Computed values

A (11-20) slab of ordered Ga$_{0.5}$Al$_{0.5}$P (R-3m, #166) (7.7 Å thick film) was studied in r²SCAN+rVV10, where its electron affinity equals 4.27 eV.
$\mathrm{Pd_{Pt}}$ (next to 12 Pt) in Pt$_{7}$Cu (Fm-3m, #225) (substituted fraction x = 1/28) was studied in r²SCAN, where its substitution energy equals 0.01 eV.
Ca substituting for Ag in AgNCO (P21/m) (1 in 8) was studied in HSE, where its calculated max. energy gap near E$_{F}$ equals 1.778 eV, its calculated energy separation between the highest filled and lowest empty states equals 0.899 eV, its total spin magnetic moment of the cell equals 1 Bohr magnetons and its highest spin magnetic moment among all atomic sites equals 0.278 Bohr magnetons.
Within HSE, AsNO (Cc, #9) (remark: doubtful) is found to have a hole effective mass (harmonic mean over directions) of 2.157 mₑ.